DFT results

Calculations on orthorhombic ordered PbSe1.5S0.5 [Fmm2, No. 42] with r2SCAN meta-GGA (remark: doubtful: the cell and its end members may not have kept one structure) yield a formation energy referenced to the I4/mcm phases of PbSe2 and PbS2 of 10.33 meV atom⁻¹.